DFT results

We ran r²SCAN on Li5Si2B12 (space group P-1) and found that its shear modulus μ is 63 GPa and its Young's modulus is 156 GPa.
We ran r²SCAN+rVV10 on Sn5Te4Se (space group I4/m) and found that its shear modulus μ is 31 GPa and its Young's modulus is 77 GPa.
When TiFeCo2 (space group Fm-3m) is calculated with r²SCAN, the shear modulus μ is 104 GPa and the Young's modulus is 262 GPa.
When MgRhGe (space group P4/nmm) is calculated with r²SCAN, the shear modulus μ is 46 GPa and the Young's modulus is 121 GPa.
We ran r²SCAN+rVV10 on NaNbTe2 (space group P63/mmc) and found that its shear modulus μ is 33 GPa and its Young's modulus is 82 GPa.
We ran r²SCAN on Sc4Ru3Al (space group Im-3m) and found that its shear modulus μ is 61 GPa and its Young's modulus is 158 GPa.
When AgCuZnAlS4 (space group I-4) is calculated with r²SCAN+rVV10, the shear modulus μ is 20 GPa and the Young's modulus is 56 GPa.
We ran r²SCAN on FeRu5B12 (space group Pmm2) and found that its shear modulus μ is 171 GPa and its Young's modulus is 424 GPa.
When MnPtRh2O6 (space group R3) is calculated with r²SCAN+U, the shear modulus μ is 78 GPa and the Young's modulus is 208 GPa.
We ran r²SCAN on KErO2 (space group R-3m) and found that its shear modulus μ is 59 GPa and its Young's modulus is 146 GPa.
We ran r²SCAN+rVV10 on ordered BeTe0.8Se0.2 (space group I-4m2) and found that its shear modulus μ is 45 GPa and its Young's modulus is 109 GPa.
We ran r²SCAN+rVV10 on InZr2Te4 (space group P2/m) and found that its shear modulus μ is 19 GPa and its Young's modulus is 46 GPa.
We ran r²SCAN on Cs6CdIn6Sn6 (space group R-3) and found that its shear modulus μ is 7 GPa and its Young's modulus is 18 GPa.
When Cd3Ga2As2Se2S (space group Cm) is calculated with r²SCAN, the shear modulus μ is 25 GPa and the Young's modulus is 66 GPa.
When ScGaAlN3 (space group Cc) is calculated with r²SCAN, the shear modulus μ is 80 GPa and the Young's modulus is 210 GPa.
When Ag2Zn3ThTe2O12 (space group I41/acd) is calculated with r²SCAN, the shear modulus μ is 42 GPa and the Young's modulus is 114 GPa.